Simulation summary

r2SCAN+rVV10//rev-vdW-DF2 predicts that the reaction Cu(hfac)2* → Cu(hfac)* + hfac* on Al-terminated θ-CuAl2(001) precovered with 0.5 hfac per nm² (1.83 nm² cell, hfac: hexafluoroacetylacetonate) (remark: the same calculation in rev-vdW-DF2 missed its lab check on clean surfaces' barriers; an adsorbed state may be short-lived; it may split as it lands; the surface itself rearranges; no saddle was found on the path) has a maximum energy along the proposed reaction path, relative to the adsorbed reactant of 0.03 eV.

RPBE//rev-vdW-DF2 gives Al(C$_2$H$_5$)(CH$_3$)(ads) → Al(CH$_3$)(ads) + C$_2$H$_5$(ads) on Al$_3$Ti(110) with Al termination (remark: no saddle, as the path falls straight to the products) a maximum energy along the proposed reaction path, relative to the adsorbed reactant of 0.09 eV.

r2SCAN+rVV10//rev-vdW-DF2 gives the reaction Ir(cyclo[CCH2CH2CHCHCH2CH2CH])(EtCp)* → Ir(EtCp)* + cyclo[CCH2CH2CHCHCH2CH2CH]* on Ir(111) (remark: the same calculation in rev-vdW-DF2 missed its lab check; no saddle was found on the path) a maximum energy along the proposed reaction path, relative to the adsorbed reactant of 1.45 eV.

optB88-vdW//rev-vdW-DF2 gives the reaction Mo(C2H4)Cl4* → MoCl4* + C2H4* on Mo(110) (remark: the same calculation in rev-vdW-DF2 missed its lab check; no saddle was found on the path) a maximum energy along the proposed reaction path, relative to the adsorbed reactant of 0.69 eV.

RPBE//rev-vdW-DF2 gives the reaction Al(CH3)2Cl2* → Al(CH3)2Cl* + Cl* on Al-terminated γ-TiAl(110) (remark: no saddle was found on the path) a maximum energy along the proposed reaction path, relative to the adsorbed reactant of 0.85 eV.

RPBE//rev-vdW-DF2 predicts that the reaction Al(CH$_3$CH(CH$_2$)CH$_3$)F$_2$* → AlF$_2$* + CH$_3$CH(CH$_2$)CH$_3$* on Al/Co-terminated CoAl(110) (remark: an earlier saddle may be higher; no saddle was found on the path) has a maximum energy along the proposed reaction path, relative to the adsorbed reactant of 0.38 eV and a highest energy on the proposed pathway, relative to the vapor-phase reactant of -0.35 eV.

optB88-vdW//rev-vdW-DF2 gives H loss from SiH$_2$OH* to give SiHOH* and H* on the Si-terminated (10$\bar{1}$1) facet of hexagonal-phase MoSi$_2$ (remark: the same calculation in rev-vdW-DF2 missed its lab check; the surface itself rearranges; no saddle was found on the path) a maximum energy along the proposed reaction path, relative to the adsorbed reactant of 0.16 eV.

rev-vdW-DF2 predicts that SiHF$_3$(a) → SiF$_3$(a) + H(a) on the Rh(111) facet (remark: this method missed its lab check; it probably has a faster way to split; no saddle was found on the path) has a maximum energy along the proposed reaction path, relative to the adsorbed reactant of 0.03 eV and a highest energy on the proposed pathway, relative to the vapor-phase reactant of -0.19 eV.

RPBE//rev-vdW-DF2 gives the decomposition of chemisorbed or physisorbed SiFI2 to surface-bound SiI2 and F on Ni/Si-terminated NiSi(111) (remark: no saddle was found on the path) a maximum energy along the proposed reaction path, relative to the adsorbed reactant of 0.41 eV.

rev-vdW-DF2 gives SiH$_3$Cl* -> SiH$_3$* + Cl* on IrSi(011) with Si termination, in the b < a < c setting (remark: this method missed its lab check; no saddle, as the path falls straight to the products; further bonds break past the saddle; the top lies below the separated reactants or products) a maximum energy along the proposed reaction path, relative to the adsorbed reactant of -0.03 eV and a highest energy on the proposed pathway, relative to the vapor-phase reactant of -0.42 eV.

RPBE//rev-vdW-DF2 predicts that surface decomposition of Co(PF$_3$)* to Co* + PF$_3$* over Co(0001) (remark: a bond is so stretched that an adsorbate may be little more than its pieces; a ligand is bound by another atom than usual; no saddle, as the path falls straight to the products; the top lies below the separated reactants or products) has a maximum energy along the proposed reaction path, relative to the adsorbed reactant of -0.08 eV.

r2SCAN+rVV10//rev-vdW-DF2 predicts that Al(CH$_3$)$_2$(ads) → Al(CH$_3$)(ads) + CH$_3$(ads) on Al$_3$Ta(110) with Al termination (remark: the same calculation in rev-vdW-DF2 missed its lab check; no saddle was found on the path; the top lies below the separated reactants or products) has a maximum energy along the proposed reaction path, relative to the adsorbed reactant of 0.12 eV.

RPBE//rev-vdW-DF2 gives SiH$_2$OH* → SiH$_2$* + OH* on Ru(10$\bar{1}$1) (remark: the barrier may be far too high, as the path may not begin at the reactant's lowest pose; no saddle, as the path falls straight to the products) a maximum energy along the proposed reaction path, relative to the adsorbed reactant of 1.14 eV.

r2SCAN+rVV10//rev-vdW-DF2 predicts that the reaction Cu(CH3N(CH3)CH2C(CH3)O)(dmap)* → Cu(dmap)* + CH3N(CH3)CH2C(CH3)O* on Cu(111) (dmap: 1-dimethylamino-2-propoxide) (remark: the same calculation in rev-vdW-DF2 missed its lab check; no saddle was found on the path) has a maximum energy along the proposed reaction path, relative to the adsorbed reactant of 0.10 eV.

rev-vdW-DF2 gives the reaction CoF2* → CoF* + F* on Co/Si-terminated CoSi(100) (remark: this method missed its lab check; no saddle, as the path falls straight to the products) a maximum energy along the proposed reaction path, relative to the adsorbed reactant of 0.02 eV.

optB88-vdW//rev-vdW-DF2 predicts that dissociation of adsorbed SiClI$_2$ into SiI$_2$* and Cl* on Si-terminated t-WSi$_2$(112) (tetragonal) (remark: the same calculation in rev-vdW-DF2 missed its lab check; no saddle was found on the path) has a maximum energy along the proposed reaction path, relative to the adsorbed reactant of 0.30 eV.

optB88-vdW//rev-vdW-DF2 gives the reaction AlH(CH3)* → Al(CH3)* + H* on Al/Sc-terminated Al3Sc(111) (remark: the same calculation in rev-vdW-DF2 missed its lab check; no saddle was found on the path) a maximum energy along the proposed reaction path, relative to the adsorbed reactant of 0.42 eV.

rev-vdW-DF2 gives SiBrI$_3$(ads) → SiI$_3$(ads) + Br(ads) on TiSi(210) (Si termination, b < c < a setting) (remark: this method missed its lab check; an adsorbate has partly split; it probably has a faster way to split; no saddle was found on the path) a maximum energy along the proposed reaction path, relative to the adsorbed reactant of 0.18 eV.

rev-vdW-DF2 gives SiI$_2$CH$_3$* -> SiICH$_3$* + I* on PtSi(011) with Si termination, in the b < a < c setting (remark: this method missed its lab check; no saddle, as the path falls straight to the products) a maximum energy along the proposed reaction path, relative to the adsorbed reactant of 0.16 eV.

optB88-vdW//rev-vdW-DF2 predicts that Ta(NH$_2$)Cl$_3$* + HCl* formation from Ta(HCl)(NH$_2$)Cl$_3$* on the (10$\bar{1}$1) plane of ε-TaN with a terminating N layer (remark: the same calculation in rev-vdW-DF2 missed its lab check; freeing the products takes more than this barrier; no saddle, and the path may rise further; a reactant or product has no intact minimum) has a maximum energy along the proposed reaction path, relative to the adsorbed reactant of 0.00 eV.

optB88-vdW//rev-vdW-DF2 gives SiFI_ads → SiF_ads + I_ads on silicon-terminated NiSi$_2$(111) (remark: the same calculation in rev-vdW-DF2 missed its lab check; no saddle, as the path falls straight to the products; the top lies below the separated reactants or products) a maximum energy along the proposed reaction path, relative to the adsorbed reactant of -0.01 eV.

RPBE//rev-vdW-DF2 predicts that SiF$_2$(a) → SiF(a) + F(a) on the (110) face of CsCl-prototype RuSi terminated by both Ru and Si (remark: no saddle, and the path may rise further) has a maximum energy along the proposed reaction path, relative to the adsorbed reactant of 0.88 eV and a highest energy on the proposed pathway, relative to the vapor-phase reactant of -0.96 eV.

rev-vdW-DF2 predicts that the reaction Ti(N(CH3)2)2(NH3)Cl2* → Ti(N(CH3)2)2(HCl)(NH2)Cl* on N/Ti-terminated TiN(100) (remark: this method missed its lab check; probably too high; no saddle, and the path may rise further) has a maximum energy along the proposed reaction path, relative to the adsorbed reactant of 3.02 eV.

rev-vdW-DF2 gives SiIN(CH$_3$)$_2$(ads) → SiN(CH$_3$)$_2$(ads) + I(ads) on HfSi(210) (Si termination, b < c < a setting) (remark: this method missed its lab check; no saddle was found on the path) a maximum energy along the proposed reaction path, relative to the adsorbed reactant of 0.16 eV.

optB88-vdW//rev-vdW-DF2 predicts that the reaction Al(EtCp)(CH3)2* → Al(CH3)2* + (EtCp)* on Al/Ni-terminated NiAl(110) (remark: the same calculation in rev-vdW-DF2 missed its lab check; no saddle was found on the path) has a maximum energy along the proposed reaction path, relative to the adsorbed reactant of 0.00 eV and a highest energy on the proposed pathway, relative to the vapor-phase reactant of -1.11 eV.

rev-vdW-DF2 gives the reaction TiF* → Ti* + F* on Si-terminated C54-TiSi2(111) precovered with 8.8 Si per nm² (supercell area of 1.36 nm²) (remark: this method missed its lab check on clean surfaces' barriers; the surface itself rearranges; no saddle was found on the path) a maximum energy along the proposed reaction path, relative to the adsorbed reactant of 0.90 eV, a highest energy on the proposed pathway, referenced to products adsorbed on separate slabs of 0.19 eV and a shift in the gas-referenced energy maximum of the proposed path relative to the clean surface of -0.27 eV.